Calculations on a C atom (in C8H20HfN2; bonded to 2 H, N and C; C-N 1.47 Å, C-C 1.53 Å; one of 3 alike) of the adsorbed product of the step O-Hf(NEt2)3* + H → O-Hf(NEt2)2* + HNEt2 (earlier: Hf(NEt2)4 binds at O-H and loses NEt2 as HNEt2) on OH-terminated α-cristobalite SiO₂(101) bearing 4.9 single Si–OH groups per square nanometer (surface coverage 0.61 nm⁻²) with r2SCAN on r2SCAN+rVV10 geometries (remark: the product may have lower forms) yield a Bader effective charge of carbon in the ground state of 0.37 e, a final-state partial charge on C from Bader analysis, including the charge of the core hole of -0.72 e, an adsorbate's uptake of Bader electrons in response to core ionisation (overstates the charge transfer) of 0.08 and a range of initial-state C 1s core-level shifts among like atoms (max − min) of 0.12 eV. With r2SCAN on r2SCAN+rVV10 geometries, we obtain for a C atom (in C4F5; bonded to 2 C and F) of reacted hexafluorobutadiene (split into C4F5 (on Hf and O) and F (on Hf)) on monoclinic HfO₂ with a fluorinated (001) face carrying bridging fluorine at an areal density of 7.6 nm⁻² (surface coverage 0.95 nm⁻²) (remark: one of several forms of this termination; the surface is metastable, as it has a lower form; other products may be lower) a Bader effective charge of carbon in the ground state of 0.56 e, a final-state partial charge on C from Bader analysis, including the charge of the core hole of -0.61 e and an adsorbate's uptake of Bader electrons in response to core ionisation (overstates the charge transfer) of 0.19. With r2SCAN on r2SCAN+rVV10 geometries, we obtain for a C atom (bonded to 2 H, N and C, and to Zr of the surface) of intact adsorbed Zr(NEtMe)4 on clean monoclinic ZrO₂(1̄11) surface (surface coverage 0.75 nm⁻²) a Bader effective charge of carbon in the ground state of 0.36 e, a final-state partial charge on C from Bader analysis, including the charge of the core hole of -0.77 e and an adsorbate's uptake of Bader electrons in response to core ionisation (overstates the charge transfer) of 0.17. With r2SCAN on r2SCAN+rVV10 geometries, we obtain for a C atom (in C11H10Co2O5; bonded to O and Co, and to 4 W of the surface) of the adsorbed product of the step CCTBA → CO* + C11H10Co2O5* (CCTBA dissociates at its Co-C bond) on bare W(110) (coverage 0.88 per nm²) (remark: the product may have lower forms) a Bader effective charge of carbon in the ground state of -0.18 e, a final-state partial charge on C from Bader analysis, including the charge of the core hole of -0.71 e and an adsorbate's uptake of Bader electrons in response to core ionisation (overstates the charge transfer) of 1.06. Calculations on a C atom (in C2H5Zn; bonded to 3 H and C) of the adsorbed product of the step O-H* + ZnEt2 → O-ZnEt* + C2H6 on TiN(111), with a full layer of O in the places of the next N, and H on one O in three (coverage 1.08 per nm²) with r2SCAN on r2SCAN+rVV10 geometries (remark: an idealized termination; the product may have lower forms) yield a Bader effective charge of carbon in the ground state of -0.03 e. With r2SCAN on r2SCAN+rVV10 geometries, we obtain for a C atom (bonded to 2 H, N and C) of intact adsorbed HNEtMe on bare Ir(111) (coverage 0.98 per nm²) a Bader effective charge of carbon in the ground state of 0.28 e, a final-state partial charge on C from Bader analysis, including the charge of the core hole of -0.78 e and an adsorbate's uptake of Bader electrons in response to core ionisation (overstates the charge transfer) of 0.40. With r2SCAN on r2SCAN+rVV10 geometries, we obtain for a C atom (in C2H5Ga; bonded to 3 H and C) of reacted GaEt3 (split into C2H5Ga (on Pt) and 2 × C2H5 (on Pt)) on adsorbate-free Pt (111) facet (surface coverage 0.94 nm⁻²) (remark: other products may be lower; a charge-transfer final state, so the main line may lie higher) a final-state partial charge on C from Bader analysis, including the charge of the core hole of -1.10 e and an adsorbate's uptake of Bader electrons in response to core ionisation (overstates the charge transfer) of 0.62. With r2SCAN on r2SCAN+rVV10 geometries, we obtain for a C atom (in C3H8AlO2; bonded to 3 H and C; one of 2 alike) of the adsorbed product of the step O-AlMe(OiPr)* + H2O → O-Al(OH)(OiPr)* + CH4 (earlier: AlMe2(OiPr) monomer binds at O-H and loses Me as CH4) on amorphous Ta2O5 with 4.7 OH per nm² (coverage 0.79 per nm²) (remark: one small patch, and a learned potential made the glass; the surface is metastable, as it has a lower form; the product may have lower forms) a Bader effective charge of carbon in the ground state of 0.01 e, a final-state partial charge on C from Bader analysis, including the charge of the core hole of -1.10 e, an adsorbate's uptake of Bader electrons in response to core ionisation (overstates the charge transfer) of 0.06 and a range of initial-state C 1s core-level shifts among like atoms (max − min) of 0.07 eV. With r2SCAN on r2SCAN+rVV10 geometries, we obtain for a C atom (in C3H9Si; bonded to 3 H and Si; C-Si 1.86 Å; one of 2 alike) of reacted SiMe3Cl (split into C3H9Si (on N) and Cl (on Si)) on bare β-Si₃N₄ (101̄0) surface (surface coverage 0.76 nm⁻²) (remark: other products may be lower) a Bader effective charge of carbon in the ground state of -0.77 e, a final-state partial charge on C from Bader analysis, including the charge of the core hole of -1.42 e, an adsorbate's uptake of Bader electrons in response to core ionisation (overstates the charge transfer) of 0.11 and a range of initial-state C 1s core-level shifts among like atoms (max − min) of 0.20 eV. With r2SCAN on r2SCAN+rVV10 geometries, we obtain for a C atom (in CH3; bonded to 3 H, and to 3 Ta of the surface) of reacted AlMe3 (split into C2H5Al (on Ta), H (on Ta) and CH3 (on Ta)) on bare Ta(110) (coverage 0.81 per nm²) (remark: other products may be lower) a Bader effective charge of carbon in the ground state of -0.69 e, a final-state partial charge on C from Bader analysis, including the charge of the core hole of -1.35 e and an adsorbate's uptake of Bader electrons in response to core ionisation (overstates the charge transfer) of 0.58. With r2SCAN on r2SCAN+rVV10 geometries, we obtain for a C atom (in C5H5; bonded to H and 2 C, and to Pd of the surface; one of 5 alike) of reacted MgCp2 (split into C5H5Mg (on Pd) and C5H5 (on Pd)) on adsorbate-free Pd (111) facet (surface coverage 0.95 nm⁻²) (remark: other products may be lower) a Bader effective charge of carbon in the ground state of -0.10 e, a final-state partial charge on C from Bader analysis, including the charge of the core hole of -1.17 e, an adsorbate's uptake of Bader electrons in response to core ionisation (overstates the charge transfer) of 0.84 and a range of initial-state C 1s core-level shifts among like atoms (max − min) of 0.22 eV. With r²SCAN, we obtain for C on Si's site next to N on C's site in 4H-SiC in P63mc (4H polytype, charge -1, on the Si site with 4 C at 1.88 to 1.89 Å and the C site with 4 Si at 1.88 to 1.90 Å) a net Bader charge of one carbon atom located 1.5 Å from the centre of the defect of -0.30 e, a mean Bader charge per atom for 3 C atoms lying 2.1 Å from the defect center of -2.07 e, a mean Bader charge per atom for 3 Si atoms lying 2.5 Å from the defect center of 2.82 e, a mean Bader charge per atom for 3 Si atoms lying 3.6 Å from the defect center of 2.73 e, a mean Bader charge per atom for 2 C atoms lying 3.9 Å from the defect center of -2.74 e and a mean Bader charge per atom for 2 C atoms lying 4.1 Å from the defect center of -2.74 e.